Computed values

NaYO2 in C2/c, (110) surface, top layer Na, then O, from the bulk band edges; DFT-HSE06; VBM depth below vacuum 5.41 eV
VPd3 in Pm-3m, (110) surface, ending in half a plane of VPd over 2 Pd; DFT-r2SCAN; workfunction 4.48 eV
BaBPO5 in P3121, (21-30) surface, ending in O over half a plane of O, BaP (out of Ba2BP2O2), O (out of 3 O), O (out of BO2), O, half a plane of O, BaBP (out of Ba2BP2O2), BO2, O, 3 O, O, BO (out of BO2) and BaP, from the bulk band edges; DFT-r2SCAN; CBM depth below vacuum 0.61 eV
Ga2Te3 in Cc, Ga self-interstitial; r2SCAN+rVV10 with HSE06 band edges; ε(+/3+) − E_v 0.31 eV; E_c − ε(+/3+) 1.04 eV; ε(0/+) − E_v 1.33 eV; E_c − ε(0/+) 0.02 eV; ε(-/0) − E_v 1.34 eV; E_c − ε(-/0) 0.01 eV
ordered Ga0.5Al0.5F3 in R-3, S-on-F substitution; r2SCAN with HSE06 band edges (remark: further charges may be stable); ε(+/3+) − E_v 2.80 eV; E_c − ε(+/3+) 6.12 eV; ε(0/+) − E_v 3.74 eV; E_c − ε(0/+) 5.18 eV; ε(-/0) − E_v 6.04 eV; E_c − ε(-/0) 2.88 eV
In(SeH)Se in Cc; r2SCAN+rVV10; computed bandgap in the monolayer limit 1.35 eV
Ba2ZnF6 in Cmce, (110) surface, ending in F over Ba; DFT-r2SCAN; outward relaxation of surface F atoms relative to the slab center -0.28 Å
Zr4CuO2 in Cmcm, (001) surface, ending in half a plane of Zr over O; DFT-r2SCAN; tensile surface stress τ averaged over in-plane directions 1.4 N/m
CuPt-ordered InAs0.5P0.5, P antisite on the In site, site 3a at 0 0 0, in the growth that favours it most; r2SCAN+rVV10 with HSE06 band edges; defect formation energy with E_F halfway between the VBM and CBM 1.34 eV
Sr2MgBiSb in Cmc21, H interstitial, in the growth that favours it most; r2SCAN+rVV10 with HSE06 band edges; defect formation energy with E_F halfway between the VBM and CBM 1.15 eV
Pd2Sn in Pnma, (101) surface, top layer Sn, then Pd and 2 Pd; DFT-r2SCAN; tensile surface stress τ averaged over in-plane directions 2.3 N/m
chalcopyrite AgInSe2 in I-42d, F-on-Se substitution, in the growth that favours it most; r2SCAN+rVV10 with HSE06 band edges (remark: further charges may be stable); defect formation energy at the valence band maximum (q = +1) 0.60 eV; defect formation energy at the valence band maximum (q = 0) 1.52 eV; defect formation energy at the valence band maximum (q = -1) 2.65 eV
TiCl3 in C2/c, (001) surface, top layer 3 Cl, then 2 Ti, pattern: 2 of 2 that end so; r2SCAN+U+rVV10; sphere-integrated magnetic moment of the topmost titanium atoms 0.82 μ_B
Ti4SiC2 in Cmcm, (100) surface, ending in Ti4SiC2 over Ti4SiC2; DFT-r2SCAN; surface energy 2.94 J/m²
CuZnGaSe3 in Cm, N-on-Se substitution, site 2a at 0.16 0 0.42; DFT-HSE06; ε(-/0) − E_v 0.04 eV; E_c − ε(-/0) 1.15 eV
CaBi2O4 in C2/c, missing O atom, site 8f at 0.1 0.06 0.28; r2SCAN with HSE06 band edges (remark: further charges may be stable); ZPL (h⁺ capture at q = +1) 2.36 eV; Franck–Condon shift for hole capture at charge +1 1.53 eV; average phonon energy for hole capture in charge state +1 31 meV; lower-bound Huang-Rhys factor for capture of a hole by the defect with charge +1 49.3; classical barrier for nonradiative hole capture in charge state +1 0.11 eV; emission peak energy for radiative hole capture in charge state +1 0.83 eV
Ti2Rh2SbAs in Pm, missing Ti atom, site 1b at 0.63 0.5 0.88; DD-RSH-CAM (remark: further charges may be stable); ε(+/2+) − E_v 0.18 eV; E_c − ε(+/2+) 1.18 eV; ε(0/+) − E_v 0.25 eV; E_c − ε(0/+) 1.11 eV; ε(2-/0) − E_v 0.33 eV; E_c − ε(2-/0) 1.02 eV
Sr3Ga2O6 in I4/mmm, Si-on-Ga substitution; DFT-HSE06; ε(0/+) − E_v 2.83 eV; E_c − ε(0/+) 0.02 eV
baddeleyite-type HfO2, Lu-on-Hf substitution; DFT-HSE06; total spin moment for q = +1 2 μ_B; total spin moment for q = 0 1 μ_B; total spin moment for q = -1 0 μ_B
Ca2(C2O4)Cl2·2H2O in C2/m, F-on-O substitution, site 4h at 0 0.19 0.5; DFT-HSE06; ε(-/+) − E_v 3.24 eV; E_c − ε(-/+) 2.02 eV
ZnAlON in Pmc21, C-on-N substitution; DFT-HSE06; ε(0/+) − E_v 0.69 eV; E_c − ε(0/+) 2.75 eV; ε(-/0) − E_v 1.66 eV; E_c − ε(-/0) 1.78 eV
BaMn2F6 in P-31m, (10-11) surface, top layer F, then F and Mn, from the bulk band edges; DFT-HSE06; VBM depth below vacuum 6.39 eV
alpha-Al2O3 in R-3c, Mg on Al's site next to interstitial Cu; PBE0 (remark: Mg_Al–Cu_i can rearrange into a lower defect); association energy (> 0 is attractive) for Mg_Al⁻ + Cu_i²⁺ -> (Mg_Al-Cu_i)⁺ 1.14 eV; association energy (> 0 is attractive) for Mg_Al⁻ + Cu_i⁺ -> (Mg_Al-Cu_i)⁰ 0.66 eV
sulvanite-type Cu3VTe4 in P-43m, Cu on V's site, in the growth that favours it most; r2SCAN+rVV10 with HSE06 band edges (remark: further charges may be stable); defect formation energy at the valence band maximum (q = -1) 1.45 eV; defect formation energy at the valence band maximum (q = -2) 2.31 eV; defect formation energy at the valence band maximum (q = -3) 3.46 eV; defect formation energy at the valence band maximum (q = -4) 4.79 eV
Zn2Si2AsP3 in C2, Nb on Si's site, in the growth that favours it most; r2SCAN with HSE06 band edges; defect formation energy at the valence band maximum (q = +1) 1.59 eV; defect formation energy at the valence band maximum (q = 0) 2.27 eV; defect formation energy at the valence band maximum (q = -1) 3.73 eV; defect formation energy at the valence band maximum (q = -2) 6.27 eV
FeTi2(PO4)3 in R-3c, (10-11) surface, top layer half a layer of PO2, then O; DFT-r2SCAN; tensile surface stress τ averaged over in-plane directions 0.8 N/m
SnB4S7 in Pmn21, (210) surface, top layer S, then BS and S, from the bulk band edges; DFT-HSE06; VBM depth below vacuum 6.15 eV
rutile GeO2, H-N pair (H_i–N_O); PBE0 (remark: N_O–H_i(+6) can rearrange into a lower defect; N_O–H_i(+6) may not be converged; the host may rearrange around N_O–H_i(+6)); metastable ε(5+/6+) − E_v 0.52 eV
Heusler Co2ZrSn in Fm-3m, (111) surface, top layer half a layer of Zr, then Co; DFT-r2SCAN; surface energy 2.46 J/m²
AgCd2InS4 in I-42m, missing In atom; r2SCAN+rVV10 with HSE06 band edges (remark: further charges may be stable); unpaired-electron count n_unp at a net charge of -3 0.00
diamond-cubic Si, diffusion of the C_Si-V_Si complex, 1- charge state, unpaired electrons: 1; DFT-r2SCAN; 3D migration energy barrier E_m 2.77 eV; maximum saddle-point energy of jumps in which the solute moves 2.77 eV
Bi2OS2 in Cmc21, (100) surface, top layer Bi2OS2, then Bi2OS2; DFT-r2SCAN; surface energy 0.48 J/m²